crystal	case	theory	remark	core-level Hf 4f7/2 binding energy (from the vacuum level of the adsorbate-free surface, calibrated to one measured line) [eV]
HfO2(001) (monoclinic, aminated, 3.8 bridging NH2 + 3.8 bridging OH per nm²)	surface Hf atom (bonded to 5 O and N, and to F of the adsorbate; 1.1 Å below the adsorbate-free surface's top heavy atom; Hf-O 2.02 to 2.31 Å, Hf-N 2.23 Å, Hf-adsorbate F 2.01 Å) beside reacted ClF3 (split into ClF (with no bond to the surface) and 2 × F (on Hf)), surface coverage 0.95 nm⁻²	PBEsol ΔSCF on r2SCAN+rVV10 geometries	its lab check passed, but had no case like this; the surface is metastable, as it has a lower form; its calibration, in a metal, may not carry over; other products may be lower; less sure for a transition metal in a compound	20.30